Calculated properties

We ran r²SCAN+rVV10 on CuLa2OP2 (space group C2/m, monoclinic) and found that its total magnetic moment per atom is 0.00 Bohr magnetons per atom. We ran HSE06 on LiH (space group F-43m) and found that its calculated smallest direct band-gap energy Eg,dir is 6.42 eV. When LiO2Ti (space group I4_1/amd, tetragonal) is calculated with r2SCAN, the bulk modulus B0 is 174 GPa. When MnTiTe2 (space group P-3m1) is calculated with r²SCAN+rVV10, the mean atomic volume is 24.6 Å³ per atom. We ran r2SCAN on AlCaSn5 (space group R3m, rhombohedral) and found that its crystallographic density Dx is 4.84 g/cm^3, its energy above the lowest-energy combination of other phases is 108 meV atom⁻¹, its E_coh is 3.27 eV per atom and its density of states at the Fermi energy is 0.34 per eV per atom. When Cd3Fe9O16 (space group Pm) is calculated with r²SCAN+U, the bulk modulus B0 is 171 GPa. When GeOY2 (space group I-42d, tetragonal) is calculated with the relaxation of a second structure type (r²SCAN), the DFT bandgap difference (α-NaFeO2 type minus original structure) is -0.46 eV and the volume change on transformation to the α-NaFeO2-type structure is -9.4 %. We ran r2SCAN on FeSiTa (space group Pnma, orthorhombic) and found that its magnetisation μ_0M computed with the r²SCAN functional is 0.00 T.